Computed values

compound & space group & system & theory & remark & result \\
\hline
ordered In₀.₆Al₀.₄Sb & R3m & (112̄0) facet, d_slab = 6.8 Å & HSE06 & - & specific surface energy 0.50 J m⁻² \\
Pb5Se4Te & I4/mmm & - & LDA & - & computed band gap 0.20 eV \\
Hf6 N7 Ti1 & R3̄ & neutral Ti on the Hf site, 28-atom supercell & r2SCAN & - & electronic density of states near the Fermi level (within about 0.4 eV) 0.348 states/eV per atom \\
Ni1 Rh4 Si2 & R3̄m & neutral Rh monovacancy (5-fold site), 28-atom supercell & r2SCAN & - & average nearest-neighbor outward relaxation at the defect site -0.462 angstrom; largest atomic shift in the host crystal 2.367 angstrom \\
P1 Pt2 Te3 & P3̄m1 & - & optB88-vdW & - & electronic density of states near the Fermi level (within about 0.4 eV) 0.360 states/eV per atom \\
Fe5WSi4 & P4/mmm & - & PBEsol & - & minimum optical phonon frequency ω_min at the Γ point (imaginary modes negative) 80.22 cm⁻¹ \\
Au14 Cu1 Ge1 & Amm2 & neutral Au monovacancy (site 4 of 7), 32-atom cell, μi = μi(pure element) & MS-B86bl & doubtful: it includes the strain energy of another functional's geometry & ΔEf 0.46 eV \\
TaSn2 & P3212 & Pb substituting for Sn, 1 in 18 & r2SCAN & - & substitution energy E_sub 0.75 eV \\
Ni3 Ru1 Y4 & P4/mmm & (1 1 0) facet, d_slab = 9.5 Å & PET-OMat-S (machine-learned potential) & - & specific surface energy 1.11 J m⁻² \\
Ir1 La1 Zn1 & P6̄m2 & - & r2SCAN & - & lattice constant a 4.333 angstrom; c-axis length 4.057 angstrom; density 9.984 g cm⁻³; mean nearest-neighbor separation 2.741 angstrom; min. internuclear distance 2.501 angstrom \\
MnFeHfSi2 & I-4m2 & (100) surface, 3.7 Å film & r2SCAN & doubtful & electron work function 4.54 eV \\
Ag1 Br6 Mn1 Sn1 Tl1 & R3 & - & DD-r²SCANH & - & magnetic moment per atom 0.50 Bohr magnetons per atom \\